Simulation summary

LAK on r2SCAN geometries gives a Zn atom (bonded to 4 O; 3.45 Å from the defect) at interstitial H (charge -1; as H on metal; nearest metals Ga at 1.6 Å, Zn at 2.0 Å, Zn at 2.1 Å, Zn at 3.2 Å and Zn at 3.3 Å) in amorphous In-Ga-Zn oxide (In:Ga:Zn = 1:3:6) (remark: such values missed their lab check; a learned potential made the glass; usually not the lowest form at this charge) a ⁶⁷Zn quadrupole coupling constant (C_Q) of -13.4 MHz. LAK on r2SCAN geometries gives a Zn atom (bonded to 5 O; 3.42 Å from the defect) at interstitial H (charge -1; as H on metal; nearest metals In at 1.9 Å, In at 2.0 Å, Zn at 3.3 Å, Zn at 3.3 Å and Ga at 3.3 Å) in InGaZnO4 in the amorphous phase (remark: such values missed their lab check; a learned potential made the glass; usually not the lowest form at this charge) a ⁶⁷Zn quadrupole coupling constant (C_Q) of 20.7 MHz. HSE06 on r2SCAN geometries predicts that a Zn atom (bonded to 4 O; 3.59 Å from the defect) at an O vacancy holding one H (charge +1; as H on metal; the missing O was bonded to 3 In and 1 Zn; nearest metals In at 1.9 Å, Zn at 2.0 Å, In at 2.5 Å, In at 3.1 Å and Zn at 3.5 Å) in amorphous 4:2:3 indium-gallium-zinc oxide (remark: such values missed their lab check; a learned potential made the glass) has a ⁶⁷Zn quadrupole coupling constant (C_Q) of -15.6 MHz. r2SCAN with semicore states gives a Zn atom (bonded to 4 O at 1.93 to 2.13 Å) in amorphous 1:1:4 indium-gallium-zinc oxide (defect-free, melt-quenched sample 1) (remark: such values missed their lab check; a learned potential made the glass) a ⁶⁷Zn quadrupole coupling constant (C_Q) of -22.3 MHz. HSE06 on r2SCAN geometries gives a Zn atom (bonded to 3 O; to 4 O without the defect; 2.32 Å from the defect) at an O vacancy holding one H (charge -1; as H on metal; the missing O was bonded to 1 Ga and 3 Zn; nearest metals Zn at 1.7 Å, Zn at 1.8 Å, Zn at 2.3 Å, Ga at 2.8 Å and In at 3.5 Å) in amorphous 1:2:1 indium-gallium-zinc oxide (remark: such values missed their lab check; a learned potential made the glass; metals trap two of the electrons, and in HSE06 such forms are almost never as stable as charge +1) a ⁶⁷Zn quadrupole coupling constant (C_Q) of -53.6 MHz. LAK on r2SCAN geometries predicts that a Zn atom (bonded to 4 O; 2.77 Å from the defect) at an O vacancy holding one H (charge +1; as H on metal; the missing O was bonded to 2 In and 2 Zn; nearest metals Zn at 1.8 Å, Zn at 2.3 Å, In at 2.5 Å, In at 2.6 Å and Zn at 2.8 Å) in amorphous In-Zn mixed oxide with a molar In-to-Zn ratio of 1:3 (remark: such values missed their lab check; a learned potential made the glass; the sign means little, as η is near 1) has a ⁶⁷Zn quadrupole coupling constant (C_Q) of -22.4 MHz. r²SCAN gives a Zn atom (bonded to 3 O; to 4 O without the defect; 3.50 Å from the defect) at an O vacancy holding one H (charge -1; as H on metal; the missing O was bonded to 2 In and 1 Zn; nearest metals Ga at 1.1 Å, Zn at 1.8 Å, Zn at 2.0 Å, In at 3.3 Å and Zn at 3.4 Å) in amorphous 3:1:1 indium-gallium-zinc oxide (remark: such values missed their lab check; a learned potential made the glass; it may ionize in a larger cell; metals trap two of the electrons, and in HSE06 such forms are almost never as stable as charge +1) a ⁶⁷Zn quadrupole coupling constant (C_Q) of 49.4 MHz and an EFG asymmetry parameter η of 0.59. HSE06 on r2SCAN geometries predicts that a Zn atom (bonded to 4 O; 3.88 Å from the defect) at an O vacancy holding one H (charge +1; as H on metal; the missing O was bonded to 3 In and 1 Zn; nearest metals Zn at 1.9 Å, In at 2.2 Å, In at 2.3 Å, In at 2.7 Å and Zn at 3.6 Å) in amorphous In-Ga-Zn oxide (In:Ga:Zn = 1:1:2) (remark: such values missed their lab check; a learned potential made the glass; includes a lasting rearrangement of the glass) has a ⁶⁷Zn quadrupole coupling constant (C_Q) of 21.6 MHz. HSE06 on r2SCAN geometries gives a Zn atom (bonded to 4 O; 2.61 Å from the defect) at an O vacancy holding one H (charge +1; as H on metal; the missing O was bonded to 3 In and 1 Zn; nearest metals In at 1.9 Å, In at 2.5 Å, In at 2.5 Å, Zn at 2.6 Å and In at 3.3 Å) in amorphous In-Ga-Zn oxide (In:Ga:Zn = 5:1:3) (remark: such values missed their lab check; a learned potential made the glass; includes a lasting rearrangement of the glass; the sign means little, as η is near 1) a ⁶⁷Zn quadrupole coupling constant (C_Q) of 31.3 MHz. r2SCAN with semicore states gives a Zn atom (bonded to 5 O at 1.89 to 2.29 Å) in amorphous 2:2:1 indium-gallium-zinc oxide (defect-free, melt-quenched sample 4) (remark: such values missed their lab check; a learned potential made the glass; the sign means little, as η is near 1) a ⁶⁷Zn quadrupole coupling constant (C_Q) of -24.0 MHz. HSE06 on r2SCAN geometries predicts that a Zn atom (bonded to 3 O at 1.87 to 2.03 Å) in amorphous 2:1:1 indium-gallium-zinc oxide (defect-free, melt-quenched sample 2) (remark: such values missed their lab check; a learned potential made the glass) has a ⁶⁷Zn quadrupole coupling constant (C_Q) of 47.9 MHz. HSE06 on r2SCAN geometries gives a Zn atom (bonded to 4 O; 3.11 Å from the defect) at interstitial H (charge -1; as H on metal; nearest metals Zn at 1.6 Å, In at 2.1 Å, In at 2.3 Å, Zn at 2.6 Å and Zn at 3.1 Å) in amorphous In-Zn mixed oxide with a molar In-to-Zn ratio of 1:1 (remark: such values missed their lab check; a learned potential made the glass; usually not the lowest form at this charge; includes a lasting rearrangement of the glass) a ⁶⁷Zn quadrupole coupling constant (C_Q) of -26.1 MHz. HSE06 on r2SCAN geometries gives a Zn atom (bonded to 4 O at 1.92 to 2.00 Å) in amorphous 5:1:6 indium-gallium-zinc oxide (defect-free, melt-quenched sample 2) (remark: such values missed their lab check; a learned potential made the glass) a ⁶⁷Zn quadrupole coupling constant (C_Q) of 10.2 MHz. LAK on r2SCAN geometries predicts that a Zn atom (bonded to 5 O; 3.23 Å from the defect) at interstitial H (charge -1; as H on metal; nearest metals Zn at 1.7 Å, In at 1.8 Å, Ga at 2.8 Å, In at 3.2 Å and Zn at 3.2 Å) in amorphous 1:3:2 indium-gallium-zinc oxide (remark: such values missed their lab check; a learned potential made the glass; the structure isn't a minimum in HSE06; usually not the lowest form at this charge) has a ⁶⁷Zn quadrupole coupling constant (C_Q) of -16.4 MHz. LAK on r2SCAN geometries gives a Zn atom (bonded to 4 O at 1.91 to 1.99 Å) in amorphous 2:1:2 indium-gallium-zinc oxide (defect-free, melt-quenched sample 2) (remark: such values missed their lab check; a learned potential made the glass) a ⁶⁷Zn quadrupole coupling constant (C_Q) of -16.5 MHz. r²SCAN gives a Zn atom (bonded to 4 O; 3.51 Å from the defect) at an O vacancy holding one H (charge -1; as H on metal; the missing O was bonded to 4 In; nearest metals In at 2.2 Å, In at 2.4 Å, In at 2.5 Å, In at 2.6 Å and In at 2.6 Å) in amorphous 10:1:1 indium-gallium-zinc oxide (remark: such values missed their lab check; a learned potential made the glass; it may ionize in a larger cell; metals trap two of the electrons, and in HSE06 such forms are almost never as stable as charge +1) a ⁶⁷Zn quadrupole coupling constant (C_Q) of -15.5 MHz and an EFG asymmetry parameter η of 0.78.